Hg-1223 (Ba<sub>2</sub>Ca<sub>2</sub>Cu<sub>3</sub>HgO<sub>8</sub>), +1.5% biaxial strain in the (100) plane
functional: CHGNet 0.3.0 (machine-learned potential)
energy relative to the unstrained cell: 2.384 meV/atom
mean in-plane stress, positive in tension: 1.573 GPa

CSi in No. 25, +4.5% biaxial strain in the (100) plane
functional: SevenNet-0 (machine-learned potential)
remark: doubtful: it relaxed to a cell whose proportions differ from the given one's by over 8%
energy relative to the unstrained cell: 37.19 meV/atom
mean in-plane stress, positive in tension: 12.02 GPa

titanium tungsten oxide TiWO<sub>5</sub> in No. 31, -1% biaxial strain in the (001) plane
functional: PET-OMAD-S (machine-learned potential)
energy relative to the unstrained cell: 2.227 meV/atom
mean in-plane stress, positive in tension: -2.784 GPa

N<sub>8</sub>Si<sub>3</sub>Sn<sub>3</sub> in No. 6, +2.4% biaxial strain in the (010) plane
functional: DFT (PBEsol)
energy relative to the unstrained cell: 15.49 meV/atom
mean in-plane stress, positive in tension: 7.817 GPa